Computed values

orthorhombic Lu-Au compound LuAu₃ in #59, r2SCAN structure, axes a < c < b by HSE06 + Boltzmann transport with a constant mean free path (remark: the same calculation in r2SCAN missed its lab check; the mean Hall coefficient's sign depends on the scattering that is assumed) -> low-field ordinary Hall constant at 295 K for a field applied along the a direction (positive if hole-like) -0.668 ×10⁻¹⁰ m³/C, low-field ordinary Hall constant at 295 K for a field applied along the b direction (positive if hole-like) 0.362 ×10⁻¹⁰ m³/C, ordinary Hall coefficient R_0 in the low-field limit (T = 295 K, H ∥ c, negative for electrons) 2.10 ×10⁻¹⁰ m³/C, orientationally averaged weak-field ordinary Hall coefficient at 295 K 0.597 ×10⁻¹⁰ m³/C
cubic La-In compound LaIn₃ in #221 by RPBE + Boltzmann transport with electron-phonon scattering (remark: the same calculation in r2SCAN missed its lab check on Hall coefficients for a constant mean free path) -> ordinary low-field Hall coefficient R_H at 295 K (negative for electrons) -2.65 ×10⁻¹⁰ m³/C, phonon-limited Hall mobility μ_H at 295 K 13 cm²/Vs
tetragonal Li-Sr compound Li₂Sr₃ in #136, r2SCAN structure by LAK + Boltzmann transport with a constant relaxation time (remark: the same calculation in r2SCAN missed its lab check on Hall coefficients for a constant mean free path; the structure isn't fully relaxed; the mean Hall coefficient's sign depends on the scattering that is assumed) -> low-field ordinary Hall constant at 295 K for a field applied along the a direction (positive if hole-like) 5.02 ×10⁻¹⁰ m³/C, ordinary Hall coefficient R_0 in the low-field limit (T = 295 K, H ∥ c, negative for electrons) -11.8 ×10⁻¹⁰ m³/C, orientationally averaged weak-field ordinary Hall coefficient at 295 K -0.599 ×10⁻¹⁰ m³/C
tetragonal titanium copper phosphide TiCu₂P in #141, r2SCAN structure by PBEsol + Boltzmann transport with a constant relaxation time (remark: the same calculation in r2SCAN missed its lab check on Hall coefficients for a constant mean free path; the mean Hall coefficient's sign depends on the scattering that is assumed) -> low-field ordinary Hall constant at 295 K for a field applied along the a direction (positive if hole-like) 1.68 ×10⁻¹⁰ m³/C, ordinary Hall coefficient R_0 in the low-field limit (T = 295 K, H ∥ c, negative for electrons) -0.625 ×10⁻¹⁰ m³/C, orientationally averaged weak-field ordinary Hall coefficient at 295 K 0.910 ×10⁻¹⁰ m³/C
AgSbTe2 in R-3m, r2SCAN structure by r2SCAN + SOC + Boltzmann transport with a constant mean free path (remark: the same calculation in r2SCAN missed its lab check; without dispersion, so weakly bound layers or chains may lie too far apart; the lattice has imaginary phonons at 295 K in one or more functionals; the mean Hall coefficient's sign depends on the scattering that is assumed) -> low-field ordinary Hall constant at 295 K for a field applied along the a direction (positive if hole-like) 13.3 ×10⁻¹⁰ m³/C, ordinary Hall coefficient R_0 in the low-field limit (T = 295 K, H ∥ c, negative for electrons) 16.5 ×10⁻¹⁰ m³/C, orientationally averaged weak-field ordinary Hall coefficient at 295 K 14.4 ×10⁻¹⁰ m³/C
LaCuSi in P63/mmc, r2SCAN structure by r2SCAN + SOC + Boltzmann transport with a constant relaxation time (remark: the same calculation in r2SCAN missed its lab check on Hall coefficients for a constant mean free path; the mean Hall coefficient's sign depends on the scattering that is assumed; so anisotropic that a polycrystal's value can lie far from the mean) -> low-field ordinary Hall constant at 295 K for a field applied along the a direction (positive if hole-like) 6.78 ×10⁻¹⁰ m³/C, ordinary Hall coefficient R_0 in the low-field limit (T = 295 K, H ∥ c, negative for electrons) 23.3 ×10⁻¹⁰ m³/C, orientationally averaged weak-field ordinary Hall coefficient at 295 K 12.3 ×10⁻¹⁰ m³/C
hexagonal Mg-Ir compound Mg₃Ir in #185, r2SCAN structure by HSE06 + Boltzmann transport with a constant mean free path (remark: the same calculation in r2SCAN missed its lab check; the mean Hall coefficient's sign depends on the scattering that is assumed) -> low-field ordinary Hall constant at 295 K for a field applied along the a direction (positive if hole-like) -0.261 ×10⁻¹⁰ m³/C, ordinary Hall coefficient R_0 in the low-field limit (T = 295 K, H ∥ c, negative for electrons) -0.188 ×10⁻¹⁰ m³/C, orientationally averaged weak-field ordinary Hall coefficient at 295 K -0.237 ×10⁻¹⁰ m³/C
L12 Mg₃In, r2SCAN structure by LAK + Boltzmann transport with a constant relaxation time (remark: the same calculation in r2SCAN missed its lab check on Hall coefficients for a constant mean free path; the mean Hall coefficient's sign depends on the scattering that is assumed) -> ordinary low-field Hall coefficient R_H at 295 K (negative for electrons) 0.437 ×10⁻¹⁰ m³/C